At the r2SCAN+rVV10 level, K1 Ru8 Sn4 Sr2 Ta4 [P4/mmm] shows a magnetic moment of 0.04 μ_B/atom.

According to r2SCAN, Lu2 Mo3 O12 [P-42_1m] has a magnetic moment of 0.00 μ_B/atom.

According to r2SCAN, Ba4 O12 Ti1 Zr3 [I4mm] has a magnetic moment of 0.00 μ_B/atom.

At the r2SCAN level, Al1 S1 Si2 [P-3m1] shows a magnetic moment of 0.00 μ_B/atom.

According to HSE06, Nd2MgGeO6 [P21/c] (remark: 4f moments left out) has a magnetic moment of 0.00 μ_B/atom.

According to r2SCAN+rVV10, GaAsO4 [Imma] has a magnetic moment of 0.00 μ_B/atom.

According to r2SCAN+rVV10, RbPtGa4Ge2 [P4/mmm] has a magnetic moment of 0.00 μ_B/atom.

At the r2SCAN level, Ag6 Al2 Ta1 [P4/nmm] shows a magnetic moment of 0.00 μ_B/atom.

At the r2SCAN level, Ac1 Ge3 Rh1 [Pm-3n] shows a magnetic moment of 0.00 μ_B/atom.

At the HSE06 level, Ca1 O8 P2 Th1 [Pnma] shows a magnetic moment of 0.00 μ_B/atom.

At the r2SCAN+rVV10 level, Cr1 Ga1 S3 [P31c] (remark: the magnetic order is undecided) shows a magnetic moment of 0.60 μ_B/atom.

According to r2SCAN, Au15 Pd2 Sr2 [R-3m] has a magnetic moment of 0.00 μ_B/atom.